Simulation summary

[r2SCAN] amorphous InGaZnO4 (cooled at 3 K/ps), Ga atom (bonded to 4 O; 3.67 Å from the defect) at interstitial H (charge +1; as a hydroxyl; nearest metals In at 2.5 Å, In at 2.7 Å, In at 2.7 Å, Zn at 2.7 Å and Ga at 2.7 Å) (remark: not checked against measurements; a learned potential made the glass; without the cell's charged background, about 0.2 eV higher per unit of positive charge; with the core hole its sign may differ): initial-state Ga 1s binding-energy shift (relative to its element's mean in the defect-free film) = 0.34 eV, initial-state Ga 1s binding-energy shift (relative to the same atom without the defect) = 0.05 eV